Simulation summary

r2SCAN+rVV10 run on Si52N56H16 model of Si-rich a-SiN:H with 13% hydrogen content, reaction Si-N + NH3 → Si-NH2 + H-N of one molecule with one Si-N bond, at one 1.83 Å bond picked for a low product, with the attacked Si bonded to 3 N and 1 Si, and the leaving N to 3 Si at angles of 114° and 125° to the bond, in the product (remark: the glass is a bond-switching model) finished: distance between the attacked Si and the leaving N = 3.03 Å, internuclear distance r between the attacked silicon and the nitrogen of the attacking molecule = 1.71 Å, N(molecule)–H(transferred) distance = 3.38 Å, distance of the transferred hydrogen atom from the leaving nitrogen atom = 1.03 Å
r2SCAN+rVV10 run on amorphous Si2N2O, reaction Si-N + H2 → Si-H + H-N of one molecule with one Si-N bond, at one 1.77 Å bond picked for a low transition state, with the attacked Si bonded to 4 N, and the leaving N to 3 Si at angles of 120° and 132° to the bond, at the transition state (remark: a learned potential made the glass; other bonds change too; the highest of 2 saddles) finished: distance between the attacked Si and the leaving N = 1.97 Å, Si(attacked)–H(attacking, from the molecule) distance = 2.10 Å, distance d(H–H) between the molecule's attacking atom and the atom being transferred = 1.68 Å, distance of the transferred hydrogen atom from the leaving nitrogen atom = 1.03 Å
r2SCAN+rVV10 run on hydrogenated amorphous silicon carbonitride (a-SiCN:H, 21 at.% H, Si46N32C26H28 cell), reaction Si-N + NH3 → Si-NH2 + H-N of one molecule with one Si-N bond, at one 1.86 Å bond picked as typical, with the attacked Si bonded to 2 N and 2 C, and the leaving N to 3 Si at angles of 117° and 128° to the bond, in the product (remark: the glass is a bond-switching model; other bonds change too) finished: distance between the attacked Si and the leaving N = 3.22 Å, internuclear distance r between the attacked silicon and the nitrogen of the attacking molecule = 1.88 Å, N(molecule)–H(transferred) distance = 2.45 Å, distance of the transferred hydrogen atom from the leaving nitrogen atom = 1.02 Å